Calculations on PtS (No. 84) (+0.75% biaxial strain in the (001) plane) with GFN1-xTB (tight binding) yield a lowest zone-centre optic mode frequency (negative when imaginary) of 63.41 cm^-1. With r2SCAN, we obtain for AsCu<sub>6</sub>N (No. 225) a directionally averaged hole effective mass (harmonic mean) of 0.357 m_e and a highest zone-center phonon frequency of the computed cell of 627.0 cm^-1. Calculations on chloromagnesite (Cl<sub>2</sub>Mg) with rVV10 yield a lowest zone-centre optic mode frequency (negative when imaginary) of 155.8 cm^-1. With PBEsol, we obtain for Ra<sub>4</sub>S<sub>3</sub>Se<sub>3</sub>Sr<sub>2</sub> (No. 5) an average nearest-neighbor distance around S (CN = 6) of 3.207 Å and an average nearest-neighbor distance around Se (CN = 6) of 3.263 Å.